Calculated properties

Calculations on trigonal SrCaLaFe3O9 (P3m1) with SCAN yield a calculated energy gap of 0.00 eV. Calculations on a substitutional iodine impurity at the tellurium site (ITe) (site 5 of 7) in triclinic MgCd5HgTe7 (P1) (1 in 14) with MS-PBEl (remark: doubtful: it includes the strain energy of another functional's geometry) yield a substitution energy E_sub of 0.82 eV. Calculations on monoclinic Li3ScB2O6 (P21/c) with HSE yield a calculated widest gap in the density of states around EF of 6.710 eV and a calculated energy gap between occupied and unoccupied states of 6.710 eV. Calculations on Hf2ZrW3N6 (P3) with HSE (remark: doubtful: it includes the strain energy of another functional's geometry) yield a mixing energy relative to HfWN2 and ZrWN2 in the P-6 structure of 2.257 meV per atom.